First-principles data

Crystal, Symmetry, System, Theory, Lowest zone-center optical phonon frequency (negative if imaginary) [cm-1]
α-stannous oxide, -, -, rVV10, 107.8
dimagnesium tricarbide (Mg2C3), No. 12, "+3.6% uniaxial strain along [001], other dimensions held", DFT-LDA, 233.0
GeHf2C3, P3m1, -, GGA-PBEsol, 32.65
Sc3GeSe2, Immm, "+3% uniaxial strain along [100], other dimensions held", MACE-MPA-0 (machine-learned potential), 96.10
BeS, P-3m1, -, r2SCAN+D3(BJ), 171.6
Ge5Si2C, No. 35, -, GGA-PBEsol, 81.73
ZrCuSi2, No. 129, on the lattice of ZrCuGe2, HSE, 128.8
CaMg2Ag2, I4/mmm, +2% biaxial strain in the (100) plane, GGA-PBEsol, 80.92